Simulation summary

We ran SevenNet-l3i5+D3(BJ) (machine-learned potential) on the ordered Mg0.5Zn0.5O(100) surface (P-4m2, #115) (11.3 Å thick film) and found that its surface energy is 1.41 J/m^2. When the MgIn4Ga4(001) surface (I4/mmm, #139) (7.1 Å thick film) is calculated with GAM, the WF is 3.73 eV. We ran HSE06 on Ru_Sn^{0} in Heusler ZrRu2Sn (32-atom supercell, referenced to the pure elements) (remark: doubtful: it includes the strain energy of another functional's geometry) and found that its E_form is 3.75 eV. We ran r2SCAN on v_As^{0} in LaZrAs (P4/nmm, #129) (supercell of 24 atoms) and found that its average outward displacement of the defect's nearest neighbors is 0.009 Å and its greatest distance moved by any host atom is 0.057 Å. When a (101) film of WGe2 (about 12 Å thick, with As for the outermost Ge) is calculated with PBEsol, the WF is 4.77 eV. We ran SCAN+rVV10 on CuAgB2C8N8 (F-43m, #216) and found that its mean atomic volume is 16.9 Å³/atom. We ran PBEsol on Au3Ag7Ga (P3) and found that its D(E) averaged from about 0.4 eV below to about 0.4 eV above E_F is 0.287 states/eV per atom. When Se_i^{0} in Mg2Cd2SeTe3 (R3m, #160) (32-atom supercell, referenced to the pure elements) is calculated with vdW-DF2 (remark: doubtful: it includes the strain energy of another functional's geometry), the E_form is 2.10 eV.